Simulation summary

Within LAK on r²SCAN geometries, an O atom (bonded to 1 Ga and 2 Zn; 3.02 Å from the defect) at an O vacancy (charge +2; the missing O was bonded to 2 In and 1 Ga; nearest metals Ga at 2.0 Å, In at 2.4 Å, In at 2.4 Å, Zn at 3.1 Å and Ga at 3.3 Å) in amorphous 2:1:2 indium-gallium-zinc oxide (remark: such values missed their lab check; a learned potential made the glass) is found to have a ¹⁷O quadrupole coupling C_Q (eQV_zz/h) of 1.47 MHz. Within rev-vdW-DF2, the band of the symmetric B-H stretch of BH2 bonded to two Si (one mode per cell) at the reacting site after the step B2H6(g) → BH3* + BH3(g) (at the two atoms of one dimer (bare Si and bare Si)) on 2×1 Si₀.₂₅Ge₀.₇₅(001) with an adlayer of hydrogen everywhere but the reacting site (2.5 nm² cell) (remark: the product may have lower forms) is found to have a mean internuclear distance r of the bonds taking part in the stretch of 1.207 angstrom.